Computed values

Pt3Si (Pnma); r2SCAN; electric field gradient (EFG) Vzz at silicon nuclei -2.08 ×10²¹ V/m²; Si-site field-gradient asymmetry parameter 0.90
Nb2CoZn3 (#194); r2SCAN; electric field gradient (EFG) Vzz at niobium nuclei 2.40 ×10²¹ V/m²; Nb-site field-gradient asymmetry parameter 0.00; absolute value of the nuclear quadrupole coupling constant of niobium 18.6 MHz; highest Nb NQR frequency 3.10 MHz; electric field gradient (EFG) Vzz at cobalt nuclei 3.06 ×10²¹ V/m²; Co-site field-gradient asymmetry parameter 0.00
Ag3Br2Cl2 (#2); r2SCAN+rVV10; electric field gradient (EFG) Vzz at bromine nuclei 25.0 ×10²¹ V/m²; Br-site field-gradient asymmetry parameter 0.60; absolute value of the nuclear quadrupole coupling constant of bromine 187 MHz; highest Br NQR frequency 98.8 MHz; electric field gradient (EFG) Vzz at chlorine nuclei 10.8 ×10²¹ V/m²; Cl-site field-gradient asymmetry parameter 0.11
Hg2Tl6Sb (P-62m); r2SCAN; electric field gradient (EFG) Vzz at antimony nuclei -5.05 ×10²¹ V/m²; Sb-site field-gradient asymmetry parameter 0.00; absolute value of the nuclear quadrupole coupling constant of antimony 66.3 MHz; highest Sb NQR frequency 19.9 MHz
CuMgF5 (C2/c); r2SCAN; electric field gradient (EFG) Vzz at copper nuclei 5.43 ×10²¹ V/m²; Cu-site field-gradient asymmetry parameter 0.50; absolute value of the nuclear quadrupole coupling constant of copper 28.9 MHz; highest Cu NQR frequency 15.0 MHz; electric field gradient (EFG) Vzz at magnesium nuclei -2.18 ×10²¹ V/m²; Mg-site field-gradient asymmetry parameter 0.03
FeNi2Zn (#65); r2SCAN; electric field gradient (EFG) Vzz at iron nuclei 0.30 ×10²¹ V/m²; Fe-site field-gradient asymmetry parameter 0.01; electric field gradient (EFG) Vzz at nickel nuclei -3.28 ×10²¹ V/m²; Ni-site field-gradient asymmetry parameter 0.59; absolute value of the nuclear quadrupole coupling constant of nickel 12.9 MHz; highest Ni NQR frequency 6.79 MHz
La2Ni4InGa (#164); r2SCAN; electric field gradient (EFG) Vzz at lanthanum nuclei -6.29 ×10²¹ V/m²; La-site field-gradient asymmetry parameter 0.00; absolute value of the nuclear quadrupole coupling constant of lanthanum 31.3 MHz; highest La NQR frequency 6.71 MHz; electric field gradient (EFG) Vzz at indium nuclei 20.0 ×10²¹ V/m²; In-site field-gradient asymmetry parameter 0.00
Zr3CoNiPtAl3 (#174); r2SCAN; electric field gradient (EFG) Vzz at zirconium nuclei 5.03 ×10²¹ V/m²; Zr-site field-gradient asymmetry parameter 0.10; absolute value of the nuclear quadrupole coupling constant of zirconium 21.4 MHz; highest Zr NQR frequency 6.41 MHz; electric field gradient (EFG) Vzz at cobalt nuclei 8.00 ×10²¹ V/m²; Co-site field-gradient asymmetry parameter 0.00
BaInSn (#187); r2SCAN; electric field gradient (EFG) Vzz at barium nuclei 3.33 ×10²¹ V/m²; Ba-site field-gradient asymmetry parameter 0.00; absolute value of the nuclear quadrupole coupling constant of barium 19.0 MHz; highest Ba NQR frequency 9.50 MHz; electric field gradient (EFG) Vzz at indium nuclei -2.37 ×10²¹ V/m²; In-site field-gradient asymmetry parameter 0.00
Y5Co2In4 (#55); r2SCAN; electric field gradient (EFG) Vzz at cobalt nuclei 6.68 ×10²¹ V/m²; Co-site field-gradient asymmetry parameter 0.76; absolute value of the nuclear quadrupole coupling constant of cobalt 67.8 MHz; highest Co NQR frequency 13.6 MHz
Cr4InAlC2 (#187); r2SCAN; electric field gradient (EFG) Vzz at indium nuclei -22.2 ×10²¹ V/m²; In-site field-gradient asymmetry parameter 0.00; absolute value of the nuclear quadrupole coupling constant of indium 414 MHz; highest In NQR frequency 69.1 MHz; electric field gradient (EFG) Vzz at aluminum nuclei -4.38 ×10²¹ V/m²; Al-site field-gradient asymmetry parameter 0.00
VWMo2 (P4/mmm); r2SCAN; electric field gradient (EFG) Vzz at vanadium nuclei 0.17 ×10²¹ V/m²; V-site field-gradient asymmetry parameter 0.00; absolute value of the nuclear quadrupole coupling constant of vanadium 0.210 MHz; highest V NQR frequency 0.045 MHz; electric field gradient (EFG) Vzz at tungsten nuclei -1.12 ×10²¹ V/m²; W-site field-gradient asymmetry parameter 0.00
CePaMoO6 (P-31c); r2SCAN+U; electric field gradient (EFG) Vzz at molybdenum nuclei 0.95 ×10²¹ V/m²; Mo-site field-gradient asymmetry parameter 0.00; absolute value of the nuclear quadrupole coupling constant of molybdenum 0.507 MHz; highest Mo NQR frequency 0.152 MHz; electric field gradient (EFG) Vzz at oxygen nuclei 3.39 ×10²¹ V/m²; O-site field-gradient asymmetry parameter 0.58
MgMo2O2(PO4)2 (#1); r2SCAN+U; electric field gradient (EFG) Vzz at magnesium nuclei 1.95 ×10²¹ V/m²; Mg-site field-gradient asymmetry parameter 0.80; absolute value of the nuclear quadrupole coupling constant of magnesium 9.40 MHz; highest Mg NQR frequency 2.57 MHz
SrCrMnP2 (#119); r2SCAN; electric field gradient (EFG) Vzz at strontium nuclei -1.72 ×10²¹ V/m²; Sr-site field-gradient asymmetry parameter 0.00; absolute value of the nuclear quadrupole coupling constant of strontium 12.7 MHz; highest Sr NQR frequency 2.12 MHz; electric field gradient (EFG) Vzz at chromium nuclei 2.07 ×10²¹ V/m²; Cr-site field-gradient asymmetry parameter 0.00
V2Ir3Pt (Cmmm); r2SCAN; electric field gradient (EFG) Vzz at vanadium nuclei 0.45 ×10²¹ V/m²; V-site field-gradient asymmetry parameter 0.67; absolute value of the nuclear quadrupole coupling constant of vanadium 0.561 MHz; highest V NQR frequency 0.115 MHz